At the HSE level, Ba2SrCaBi2Br2 (R3m) (remark: doubtful: it includes the strain energy of another functional's geometry) shows a mixing enthalpy with respect to R-3m BaCaBiBr and R-3m BaSrBiBr of 5.500 meV atom⁻¹.